DFT results

Q: What does r2SCAN on r2SCAN+rVV10 geometries give for an F atom (in C2HF3O2; bonded to C; one of 3 alike) of reacted CF3COOH (turned into C3H4F3O2 (with CH3 from the slab, on Si)) on low-cristobalite SiO₂ (101) facet carrying trimethylsilyloxy groups at 2.4/nm² and OH at 2.4/nm² (coverage 0.61 × 10¹⁴ cm⁻²) (remark: one of several forms of this termination; other products may be lower)?
A: The atoms-in-molecules (AIM) charge on F in the ground state is -0.67 e, the Bader atomic charge q(F) in the core-hole final state, hole charge counted is 0.07 e, the core-hole-induced increase in the adsorbate's Bader electron count (overestimates CT) is 0.13 and the peak-to-peak variation of the initial-state fluorine 1s shift among like atoms is 0.08 eV.

Q: What does r2SCAN-D4//ωB97X-D3(BJ) give for the reactant complex of the gas-phase oxidative addition Co(CO)2(NO) + CH3OH → CoH(CH3O)(CO)2(NO) (singlet) (remark: not checked against measurements; spin-contaminated)?
A: The relative enthalpy ΔH at 298 K (isolated reactants taken as zero) is -68.2 kJ/mol.

Q: What does GGA-PBEsol give for an isolated Ru adatom at a close-packed step edge of W(110) (remark: the same calculation in r2SCAN+rVV10 missed its lab check on barriers)?
A: The E_d on the upper terrace (hop mechanism) is 0.956 eV, the step-edge diffusion barrier (hopping along the step's foot) is 0.706 eV, the step-descent barrier by hopping, from the upper step edge is 1.615 eV, the E_ES (hopping), descent saddle relative to terrace saddle is 0.997 eV, the downhill exchange barrier at the step, from the upper edge is 1.509 eV and the Ehrlich–Schwöbel barrier via atomic exchange (saddle-point energy at the step minus that on the terrace) is 0.892 eV.

Q: What does GGA-PBEsol give for BaO in the B1 (NaCl) phase (stress-free, space group Fm-3m, pseudocubic axes a ≤ b ≤ c) (remark: the same calculation in r2SCAN+rVV10 missed its lab check; the soft mode is very sensitive to the pseudopotentials)?
A: The soft-mode frequency along the a axis is 78 cm⁻¹, the soft-mode wavenumber along b is 78 cm⁻¹, the soft-mode frequency along the c axis is 78 cm⁻¹, the soft-mode fraction of the ionic dielectric constant along a is 1, the fractional soft-mode contribution to ε_ion along b is 1 and the soft-mode dielectric strength normalised to the sum over all polar phonons (E ∥ c) is 1.

Task: estimate the PBE0-D3(BJ)//ωB97X-D3(BJ) result for the gas-phase dissociation Sn(OtBu) → Sn + OtBu (remark: not checked against measurements; an atom's spin-orbit lowering may be too small).
Answer: BDE at 0 K 3.13 eV

Task: estimate the HSE06 ΔSCF on r2SCAN+rVV10 geometries result for a surface Hf atom (bonded to 4 F and 4 O; 2.3 Å below the adsorbate-free surface's top heavy atom) beside intact adsorbed MoO2Cl2 on fluorinated monoclinic HfO2(-111), with 18.3 F per nm² (coverage 0.76 per nm²) (remark: its lab check passed, but had no case like this; the surface is metastable, as it has a lower form; a bond of the surface opens; less sure for a transition metal in a compound).
Answer: Hf 4f7/2 chemical shift referenced to the substrate's own Hf 4f7/2 line 1.13 eV

Task: estimate the PBE0-D3(BJ)//ωB97X-D3(BJ) result for the gas-phase ion-pair formation e⁻ + AlCl(NMe2)2 → AlCl(NMe2)⁺ + NMe2⁻ + e⁻ (remark: not checked against measurements).
Answer: thermodynamic threshold energy at 0 K 10.47 eV

Q: What does HSE give for the N-for-O substitution in a metal-insulator-metal structure (W(001) electrodes, orthorhombic Hf₀.₅Zr₀.₅O₂) (site bound to 1 Hf and 2 Zr in the o-Hf₀.₅Zr₀.₅O₂ layer, 9.0 Å away from the electrode's terminating plane at interface 2, defect density 7.5 × 10¹³ cm⁻²) (remark: one site in one model; includes a wider rearrangement of the stack; not checked against measurements)?
A: The defect formation energy, E_F set by the metal electrode, μ from the total energies of the N₂ and O₂ molecules is 3.47 eV.